Computed values

Calculations on an ordered monolayer of the thiol C11H22S (R-SH → RS* + ½ H2, R = undec-10-enyl) on bare Cu(111) (3.64 molecules per nm², 1 per cell) with optB88-vdW on rev-vdW-DF2 geometries (remark: not checked against measurements; noisy by about 0.05 eV) yield a work function of the uncoated surface of 5.08 eV.

With HSE06, we obtain for O-site Se in wurtzite ZnO (No. 186) (charge +1, spin 1/2, about C1 symmetry, nucleus: Zn with 3 O at 1.92 to 1.93 Å and 1 Se at 2.49 Å, 2.49 Å from the atom with the most spin) (remark: the isotropic part lacks core polarization) a principal ⁶⁷Zn hyperfine value (smallest in size) of -25.7 MHz, a principal ⁶⁷Zn hyperfine value (middle in size) of -47.3 MHz and a principal ⁶⁷Zn hyperfine value (largest in size) of -48.8 MHz.

Calculations on the close-packed A-type ledge, whose riser is a square microfacet, on the (111) face (nitrogen termination) of TiN (No. 225) (stepped (112) surface, 6.9 Å terraces separated by unreconstructed monolayer-high steps, edge termination favored by PBEsol at the middle of the chemical potential range, least coordinated site N with 3 neighbors, 0.33 N atoms per period short of the bulk-plus-terrace count) with LDA on rescaled PBEsol geometries (remark: the same calculation in r2SCAN+rVV10 missed its lab check; the unreconstructed terrace may be unstable against steps) yield a step formation energy per period (chemical potentials midway between the pure elements' limits) of -852 meV, a step formation energy per length (chemical potentials midway between the pure elements' limits) of -288.1 meV/Å, a step formation energy per period (Ti-rich, at pure Ti's chemical potential) of -1578 meV and a step formation energy per period (N-rich, at pure N's chemical potential) of -126 meV.

Calculations on an isolated W adatom on Mo(110) with 25% Ni in the top layer with PBEsol (remark: the same calculation in r2SCAN+rVV10 missed its lab check on metal adatoms; the added element's arrangement is assumed) yield an adsorption energy from the free atom (negative if bound) of -7.604 eV.